[HSE06] Cd3S2Te (P3m1), (11-20) surface, 4.3 Å film: theoretical minimum direct band gap = 2.965 eV
[HSE06] Ge6SnTe8 (R-3): theoretical minimum direct band gap = 0.484 eV
[HISS+SOC] YS2 (C2/m), (010)-oriented surface, 8.5 Å slab: theoretical minimum direct band gap = 3.345 eV
[HISS+SOC] Rb2AgNbS4, film, in (010) orientation,, ca. 14 Å thick, outermost sulfur exchanged for selenium: theoretical minimum direct band gap = 2.630 eV
[HSE12s] AgCd2AlO4 (I-42m), (100)-oriented surface, 10.1 Å slab: theoretical minimum direct band gap = 1.797 eV
[HSE06] Cs2ThH2S4 (P-1): theoretical minimum direct band gap = 3.694 eV
[HSE06@PBE] WMoO6 (Pm): theoretical minimum direct band gap = 4.049 eV
[HSE06] BaTiO3 (C2/m), (100)-oriented surface, 12.9 Å slab: theoretical minimum direct band gap = 5.013 eV; vs observed: bulk BaTiO3 (P4mm): smallest direct gap = 3.05 eV (298 K, optical absorption)